| compound | symmetry | functional | transverse speed of sound in a polycrystal [km/s] | elastic Debye temperature [K] |
|---|---|---|---|---|
| YVO4 (yttrium vanadate) | P4/nbm | PBEsol | 3.304 | 489.5 |
| N4 Sc5 Y1 | C2/m | PET-OMat-S (machine-learned potential) | 4.063 | 544.5 |
| Cu1 Sn1 Ti1 Zn1 | Pmmm | PBEsol | 2.909 | 385.8 |
| Ba1 In2 N2 Sr1 | Imma | PET-OMAD-S (machine-learned potential) | 2.251 | 266.4 |
| C3 N1 Sc1 Sn3 | Pm | PBEsol | 3.342 | 443.9 |
| As1 Mg2 Sb3 Sr4 | Cm | PET-OMat-S (machine-learned potential) | 2.190 | 224.7 |
| Cd3 Mg2 Te6 Zn1 | C222 | PBEsol | 1.665 | 174.1 |
| Zr4Co4ZnAg | C2/m | PET-OMat-S (machine-learned potential) | 2.032 | 270.0 |
| C3 Nb1 Ti5 | P31m | SevenNet-0 (machine-learned potential) | 3.502 | 490.4 |
| BaN6 (barium diazide) | Fddd | optPBE-vdW | 1.937 | 249.9 |
| Al3 As2 In1 P2 | Pmm2 | PBEsol | 3.214 | 375.9 |
| K1 Rb1 Se5 | Cm | r2SCAN | 1.581 | 167.7 |
| Ag1 Hg1 Li1 Se3 Si1 Te1 | P1 | PET-OMat-S (machine-learned potential) | 1.627 | 180.5 |
| Cd1 In1 O4 Sc1 | Imma | PBEsol | 2.839 | 400.5 |
| Nb1 Pd2 | Immm | PBEsol | 2.823 | 379.9 |
| Cd1 Hg1 Mg1 Te4 Zn1 | Cm | PET-OMat-S (machine-learned potential) | 1.620 | 166.3 |
| Cs3RbAu2HCl | Pm | PBEsol | 1.054 | 102.7 |
| Be2 Mg2 S1 Te3 | Pmm2 | BLYP+D4 | 2.374 | 271.9 |
| As1 Ga2 P1 Se6 Te2 | P1 | PBEsol | 1.483 | 164.4 |
| Ca2 Mg1 S2 Te1 | C2/c | HSE06 | 3.211 | 365.1 |
| Na1 S2 Tl1 Zn1 | C2/m | PBEsol | 1.389 | 162.2 |
| Ag3 As4 Li1 Sr4 | I-42m | PBEsol | 2.316 | 267.5 |
| YScV2O8 | I-4 | LDA | 3.502 | 533.6 |
| Au4 Mg2 S3 Se5 | P1 | PBEsol | 1.796 | 218.7 |
| Ir3 P4 Rh1 S4 | R3 | MACE-MPA-0 (machine-learned potential) | 3.663 | 484.1 |
| Mg3 S1 Te2 | Imm2 | BEEF-vdW | 2.141 | 228.9 |
| ordered AlP0.6As0.4 | R3m | PBEsol | 3.837 | 458.2 |
| Lu2Hf2O7 | C2/m | PBEsol | 1.833 | 247.7 |
| Ag1 Ge1 In1 S1 Te3 | P1 | PET-OMat-S (machine-learned potential) | 1.471 | 152.2 |
| Cd2 Hg1 S3 Se1 Zn1 | Pm | Stillinger-Weber (force field) | 2.433 | 278.7 |
| In1 Lu1 Rb2 S4 | P2/m | PBEsol | 2.320 | 262.3 |
| Cu2CdGeSeS3 | P1 | PBEsol | 2.361 | 289.7 |